Simulation summary

hydroxylated α-cristobalite SiO₂(101) (single silanols, 4.9 OH/nm²), reaction O-Ti(C5H5)(NMe2)2* + NH3 → O-Ti(C5H5)(NH2)(NMe2)* + HNMe2 (co-reactant's ligand exchange; following O-H* + TiCp(NMe2)3 → O-Ti(C5H5)(NMe2)2* + HNMe2; the grafted Ti is bonded to one O of the surface), 1.63 nm² supercell / transition-state theory on HSE06-D3(BJ)//r2SCAN+rVV10 with a ωB97M-V cluster correction (remark: r2SCAN+rVV10 missed its lab check on barriers; a higher saddle may lie on the way) / log_10 k(300 °C) for barrier crossing by the adsorbed reactant (k in s⁻¹): 2.3 / log_10 k(400 °C) for barrier crossing by the adsorbed reactant (k in s⁻¹): 3.6
(111)-oriented Si with 100% of its top-layer atoms carrying one OH apiece, etch step (*Si)3Si(OH) + HF(g) + HF(g) → (*Si)2SiF(OH) + *SiH + HF(g) (HF breaking the Si-Si back bond, with a second HF as the proton's relay), 1.15 nm² surface cell / transition-state theory on HSE06-D3(BJ)//r2SCAN+rVV10 with a CCSD(T) cluster correction (remark: r2SCAN+rVV10 missed its lab check on barriers) / log10 of the forward rate constant (s⁻¹) at 25 °C, starting from the adsorbed reactant: -24.9 / log10 of the forward rate constant (s⁻¹) at 250 °C, starting from the adsorbed reactant: -8.1 / log10 of the forward rate constant (s⁻¹) at 600 °C, starting from the adsorbed reactant: 0.9